derived from r2SCAN, and from the RPA on the lowest face (on RPBE's orbitals, with r2SCAN's relaxation) predicts that niningerite (magnesium monosulfide) has a RPA-based ideal brittle fracture toughness K_G of 0.4 MPa √m.
derived from r2SCAN, and from the RPA on the lowest face (on RPBE's orbitals, with r2SCAN's relaxation) gives beryllium monoxide (P42/mnm, No. 136) a RPA-based ideal brittle fracture toughness K_G of 0.845 MPa √m.